{"compound": "ordered Sn0.5Ge0.5O2", "space_group": "I-4m2, no. 119", "method": "LAK", "calculated band gap [eV]": 2.31}
{"compound": "Zr3Te", "space_group": "P4/mmm", "method": "AM05+SOC", "remark": "doubtful", "mean Fermi velocity [10⁵ m/s]": 2.830}
{"compound": "WNb3", "space_group": "Pm-3n, no. 223", "system": "+2.25% [001]/[110] shear strain", "method": "SCAN", "density of states within about 0.2 eV of the Fermi level [states/eV per atom]": 1.171}
{"compound": "NaLiMgTe2", "space_group": "P3m1", "method": "vdW-DF2", "remark": "without LO-TO splitting", "highest zone-center phonon [cm⁻¹]": 303}
{"compound": "Al2LuY", "space_group": "P4/mmm, no. 123", "method": "r²SCAN-L", "volume [Å³ per atom]": 22.1}
{"compound": "ordered W0.75Mo0.25SO", "space_group": "Pm, no. 6", "method": "r²SCAN+D3(BJ)", "density [g/cm³]": 7.935, "mean distance to the nearest neighbour [Å]": 2.138, "lattice constant a [Å]": 5.095, "lattice constant b [Å]": 2.985, "lattice constant c [Å]": 11.55, "β of the conventional cell [°]": 90.04}
{"compound": "Zn3Se2Te", "space_group": "Imm2, no. 44", "system": "(001)-plane biaxial strain: +3%", "method": "GGA-PBEsol", "energy relative to the unstrained cell [meV/atom]": 9.351, "mean in-plane stress, positive in tension [GPa]": 2.013}
{"compound": "Al3Zr2", "space_group": "P4/m, no. 83", "method": "PET-MAD-S 1.6 (machine-learned potential)", "volume [Å³ per atom]": 18.6}